Simulation summary

perovskite-type BaZrO₃, (001) film at +1% biaxial strain, space group Fmmm, pseudocubic axes a ≤ b, single domain at 0 K and fixed strain by DFT-PBEsol (remark: not checked against measurements; its symmetry isn't settled) -> out-of-plane dielectric constant between fields of ±1 MV/cm 49.9, P_ind normal to the film (E = 1 MV/cm) 4.33 μC/cm², energy-storage density W at 1 MV/cm normal to the film 2.16 J/cm³
gas-phase reaction Al(NEt2)3 + H2O → Al(NEt2)2(OH) + HNEt2 by r2SCAN-D4//PBE0-D3(BJ) (remark: not checked against measurements; the saddle lies below the separated products; the reactants first form a complex; the barrier from the reactants' complex may be much higher) -> single-step enthalpy of the transition state relative to separated reactants at 298 K -68.1 kJ mol⁻¹
SiI₂N(C(CH₃)(NCH₃))(CH₃)* → SiIN(C(CH₃)(NCH₃))(CH₃)* + I* on the Co/Si-terminated CoSi(100) surface by optB88-vdW//rev-vdW-DF2 (remark: the same calculation in rev-vdW-DF2 missed its lab check; the saddle has no imaginary mode on a rigid slab) -> barrier height from the adsorbed reactant to the transition state 0.00 eV
W (110), bare, reaction AlMe3 → AlMe2* + Me* (AlMe3 = trimethylaluminium), 10 Pa gas pressure, 1.13 nm² cell by transition-state theory on rev-vdW-DF2//r2SCAN+rVV10 (remark: this method missed its lab check on sticking probabilities; an upper limit; no saddle was found) -> log10 of the reactive sticking coefficient at 250 °C 0.0
hydroxylated α-cristobalite SiO₂(101) with 4.9 single silanols per nm², reaction O-HfCl3* + H → O-HfCl2* + HCl (ligand's removal by a hydrogen atom; following O-H* + HfCl4 → O-HfCl3* + HCl; the grafted Hf is bonded to one O and one OH of the surface), 1.63 nm² surface cell by RPBE//r2SCAN+rVV10 (remark: not checked against measurements) -> E_ads of the unreacted molecule (negative = bound) 0.04 eV, energy of the separated products relative to the separated reactants 0.68 eV, E(separated products, best site found) − E(separated reactants) 0.42 eV, energy of reaction from isolated reactants to adsorbed products, before any product desorbs 0.34 eV, ΔE_des of the gaseous product 0.35 eV
gas-phase reaction e + C₂H₃F → C₂H₃ + F⁺ + 2e, parent molecule: fluoroethylene by CCSD(T)//ωB97X-D3(BJ) -> Eth (thermochemical, 0 K) 22.60 eV
reaction Sc(Cp)* + H* → Sc* + CpH* on Al/Sc-terminated Al3Sc(111) by harmonic transition-state theory on rev-vdW-DF2 (remark: this method missed its lab check on barriers; the saddle is only one stage's, and another may be higher; DFT didn't follow the whole path) -> log10(kf/s⁻¹) at 200 °C, per site at unit coverages -17.9, log10(kf/s⁻¹) at 300 °C, per site at unit coverages -12.7, log10(kf/s⁻¹) at 400 °C, per site at unit coverages -9.0, log10 of the reverse rate coefficient in s⁻¹ per surface site at 300 °C, for unit coverages of the reacting species 7.1
unsupported w-ZnO(112̄0) film (P6_3mc, 10 cation layers), 2 N substituted for 3 O, 1× per 29 Å² surface cell on each side by r2SCAN+rVV10 (remark: not checked against measurements) -> mean bond length of N bound to 4 cations (inside the film) 1.91 Å, mean Bader charge of N bound to 4 cations (inside the film) -1.43 e
rutile TiO₂ supercell (8 formula units) containing 1 interstitial H plus 1 Bi substituting for Ti, most stable of the configurations tested, unstressed P1 structure, axes as in ideal rutile with a ≤ b by DFT-PBEsol (remark: not checked against measurements; undoped rutile TiO2 comes out much too soft; includes local shifts around the defects) -> average Ti polar off-centering along a 0.090 angstrom, mean polar off-centring of titanium along the b axis 0.062 angstrom, average polar displacement of Ti along c 0.005 angstrom
clean surface of InGaZnO₄ in the amorphous phase, surface Zn atom (bonded to 3 O, and to C of the adsorbate; 1.6 Å below the adsorbate-free surface's top heavy atom) beside intact adsorbed GaMe3, surface coverage 0.86 nm⁻² by HSE06 ΔSCF on r2SCAN+rVV10 geometries (remark: its lab check passed, but had no case like this; one small patch, and a learned potential made the glass; its calibration, in a metal, may not carry over; at best metastable, as a reacted form is lower) -> EB(Zn 2p3/2) (adsorbate-free surface E_vac = 0, calibrated to one experimental line) 1027.62 eV
stepped 4H-SiC(0001) surface with bilayer steps, H-terminated except at the reaction site, reaction Br* + H* → HBr(g) (recombinative desorption) at an atom of a step's edge and the lower terrace's nearest (C-Br and Si-H), 2.62 nm² surface cell by r2SCAN+rVV10 (remark: not checked against measurements; a state with two lone dangling bonds may have a lower, spin-polarized form) -> overall reaction energy, products separated 2.57 eV
amorphous In-Ga-O with In:Ga = 3:1, 12 O atoms (those within 4 Å of the defect) at an O vacancy holding one H (charge -1; as H on metal; the missing O was bonded to 3 In and 1 Ga; nearest metals Ga at 1.6 Å, In at 2.3 Å, In at 2.6 Å, In at 3.0 Å and In at 3.6 Å) by DFT (r2SCAN) (remark: not checked against measurements; a learned potential made the glass; it may ionize in a larger cell; metals trap two of the electrons, and in HSE06 such forms are almost never as stable as charge +1; without the cell's charged background, about 0.2 eV higher per unit of positive charge) -> mean O 1s binding energy shift in the initial-state approximation, relative to the same atoms without the defect -0.05 eV
Cl-terminated Ge dangling bond (Ge2O≡Ge-Cl) near the HfO₂/Ge(001) interface, 0.3 Å deep in Ge, interface 2, bottom Ge(001)/HfO₂ interface by HISS (remark: one site in one model; the site was built around H, so may be tight; a lower structure may be missing; not checked against measurements) -> passivation reaction energy referenced to molecular Cl₂ (EF at Ge mid-gap, negative = exothermic) -0.90 eV, defect passivation energy with HCl as the reactant and 1/2 H₂ as the byproduct (Fermi energy at the center of the germanium bandgap, negative if exothermic) 0.12 eV
α-PbO₂-type TiO₂ with 1 Ga and 1 Ta both substituting for Ti per 16 formula units, most stable configuration found, fully relaxed cell by r2SCAN+rVV10 (remark: this method missed its lab check; these methods wrongly put other TiO2 phases below rutile; the α-PbO2-type cell's phonons weren't tested) -> energy relative to rutile -24.1 meV per formula unit
the Σ11 (441)/(-2-25)[1-10] asymmetric tilt grain boundary in bcc Mo by DFT (r2SCAN) (remark: not checked against measurements) -> W_sep 4.30 J m⁻²
In-Ga-Zn oxide (amorphous, 1:1:4 metal atomic ratio), In atom (bonded to 6 O; to 5 O without the defect; 2.79 Å from the defect) at interstitial H (charge -1; as a hydroxyl; nearest metals Zn at 2.3 Å, In at 2.6 Å, Ga at 2.7 Å, In at 2.8 Å and Ga at 2.8 Å) by HSE06 on r2SCAN geometries (remark: such values missed their lab check, which had only other elements; a learned potential made the glass; it may ionize in a larger cell; metals trap two of the electrons, and in HSE06 such forms are almost never as stable as charge +1) -> quadrupole coupling constant C_Q of ¹¹⁵In -309 MHz
B-Ta2O5 (space group C2/c), Zr on Ta's site by DD-RSH-CAM -> dNN(Zr–O) at q = +1 1.94 angstrom, Δr(Zr) from the lattice site, q = +1 0.26 angstrom, dNN(Zr–O) at q = 0 1.96 angstrom, Δr(Zr) from the lattice site, q = 0 0.21 angstrom, dNN(Zr–O) at q = -1 1.93 angstrom, Δr(Zr) from the lattice site, q = -1 0.03 angstrom
short-circuited metal-insulator-metal stack of hexagonal wurtzite Al₀.₆₇Sc₀.₃₃N(0001) with SrO-terminated SrNbO₃(001) on both sides, 8 cation planes thick, ordered alloy with zigzag chains of the rarer cation, cubic perovskite SrNbO3 strained to fit the film, abrupt single-domain model, planes counted from the interface that the polarization points away from by r2SCAN+rVV10 (remark: not checked against measurements; an electrode reconstructed) -> PDOS of cation plane 7 at the Fermi level 0.11 per eV per cation, PDOS of cation plane 8 at the Fermi level 0.11 per eV per cation
Hhfac adsorbed on Rh(211), Hhfac: hexafluoroacetylacetone (enol) by rev-vdW-DF2 (remark: this method missed its lab check on binding energies) -> harmonic Gibbs free energy of adsorption at 10 Pa and 200 °C -0.71 eV, harmonic Gibbs free energy of adsorption at 10 Pa and 300 °C -0.40 eV, harmonic Gibbs free energy of adsorption at 10 Pa and 400 °C -0.10 eV
perovskite-type GdScO₃, (001)-oriented film under +2% biaxial strain, space group P21/m by DFT-PBEsol (remark: not checked against measurements) -> strain energy relative to the unstrained cell 40.3 meV per formula unit, ⟨σ∥⟩ (tension positive) 5.3 GPa
zinc blende AlP, boron in an interstitial position, growth conditions chosen to minimise the dopant's formation energy, B chemical potential -0.13 eV referenced to the element by r2SCAN with HSE06 band edges (remark: a lower state may be missing; an unsure finite-size correction; not checked against measurements) -> energy of formation for net charge +3 with the electron chemical potential at the VBM 1.86 eV
wurtzite-type AlN with gallium substituted on 16.7% and lutetium on 16.7% of the cation sites, fully relaxed, single Al₃₂Ga₈Lu₈N₄₈ SQS, single domain by r2SCAN+rVV10 (remark: not checked against measurements) -> e33 1.69 C/m2, e31 -0.62 C/m2, e15 -0.32 C/m2, effective piezoelectric stress coefficient e31,f of a clamped film -1.30 C/m2
clean rutile TiO₂(110) surface, etch step Cl2(g) → Cl (on 1 O) + Cl (on 1 Ti) (Cl2 breaking its Cl-Cl bond), 1.15 nm² surface cell by ωB97M-V//r2SCAN+rVV10 (remark: not checked against measurements; sensitive to the slab's thickness) -> activation energy from the adsorbed state 1.19 eV, ETS − E_separated reactants 0.61 eV, transition-state energy relative to the final state, ETS − EFS 1.32 eV, overall barrier height, max(Ej − Ei) for state j after state i 1.19 eV
cubic Al (space group Fm3̄m, cubic), cleavage fracture on (211) planes, split where the atomic layer spacing is 0.81 Å by DFT (r2SCAN) -> energy per unit area to pull the two half-crystals rigidly apart by 1.05 Å 1.187 J m⁻², energy per unit area to pull the two half-crystals rigidly apart by 1.4 Å 1.492 J m⁻², energy per unit area to pull the two half-crystals rigidly apart by 1.9 Å 1.789 J m⁻², energy per unit area to pull the two half-crystals rigidly apart by 2.6 Å 2.031 J m⁻², energy per unit area to pull the two half-crystals rigidly apart by 3.6 Å 2.181 J m⁻², ideal work of separation (rigid, fully separated) 2.241 J m⁻²